DFT results

HSE06 on r²SCAN geometries gives a Zn atom (bonded to 2 O; to 3 O without the defect; 1.39 Å from the defect) at an O vacancy holding one H (charge -1; as H on metal; the missing O was bonded to 3 In and 1 Ga; nearest metals Zn at 1.4 Å, In at 1.8 Å, In at 2.3 Å, Ga at 3.0 Å and Ga at 3.5 Å) in amorphous InGaZnO4 with a low mass density of 5.53 g cm⁻³ (remark: such values missed their lab check; a learned potential made the glass; metals trap two of the electrons, and in HSE06 such forms are almost never as stable as charge +1; includes a lasting rearrangement of the glass) a ⁶⁷Zn NMR quadrupolar coupling parameter C_Q of 31.0 MHz.